Computed values

Sr4RhO6 [#167]
functional: r2SCAN
avg. Bader charge (Sr): 1.57 e
avg. Bader charge (Rh): 1.45 e
avg. Bader charge (O): -1.29 e

BaAc2ZnO5 [#140]
functional: r2SCAN
avg. Bader charge (Ba): 1.57 e
avg. Bader charge (Zn): 1.19 e
avg. Bader charge (Ac): 2.20 e
avg. Bader charge (O): -1.43 e

SrCoSi2 [#63]
functional: r2SCAN
avg. Bader charge (Sr): 1.31 e
avg. Bader charge (Co): -0.90 e
avg. Bader charge (Si): -0.20 e

VCr3Al2 [#99]
functional: r2SCAN
avg. Bader charge (V): 0.32 e
avg. Bader charge (Cr): -0.30 e
avg. Bader charge (Al): 0.29 e

CaLa2Co [#166]
functional: r2SCAN
avg. Bader charge (Ca): 0.08 e
avg. Bader charge (La): 0.68 e
avg. Bader charge (Co): -1.45 e

LaThTaN4 [I4mm]
functional: r2SCAN
avg. Bader charge (La): 1.86 e
avg. Bader charge (Th): 2.48 e
avg. Bader charge (Ta): 2.60 e
avg. Bader charge (N): -1.74 e

Tl3SnBr6 [#148]
functional: r2SCAN+rVV10
avg. Bader charge (Tl): 0.69 e
avg. Bader charge (Sn): 1.49 e
avg. Bader charge (Br): -0.59 e

Ba2Sr3Al5Ge [#187]
functional: r2SCAN
avg. Bader charge (Ba): 1.06 e
avg. Bader charge (Sr): 1.26 e
avg. Bader charge (Al): -0.74 e
avg. Bader charge (Ge): -2.23 e

CoPd3 [#139]
functional: r2SCAN
avg. Bader charge (Co): 0.60 e
avg. Bader charge (Pd): -0.20 e

Nb5Ru10ZnB4 [#83]
functional: r2SCAN
avg. Bader charge (Nb): 1.35 e
avg. Bader charge (Ru): -0.59 e
avg. Bader charge (Zn): 0.20 e
avg. Bader charge (B): -0.27 e

Sr2MgIn3Sn4 [P-4m2]
functional: r2SCAN
avg. Bader charge (Sr): 1.44 e
avg. Bader charge (Mg): 1.38 e
avg. Bader charge (In): -0.12 e
avg. Bader charge (Sn): -0.97 e

Y2RhZn6 [P-3m1]
functional: r2SCAN
avg. Bader charge (Y): 1.64 e
avg. Bader charge (Rh): -1.21 e
avg. Bader charge (Zn): -0.35 e